Q: What does r2SCAN+rVV10 give for a Hf atom (bonded to 4 I, and to 2 O of the surface) of intact adsorbed HfI4 on clean anatase-TiO2(101) slab (adsorbate coverage of 0.86 per nm²)?
A: The shortest Hf–I bond length is 2.80 Å, the d_max(Hf–I) is 2.94 Å, the Hf–O(surf) bond length is 2.07 Å and the height z (z = 0 at the top heavy atom of the adsorbate-free surface) is 1.5 Å.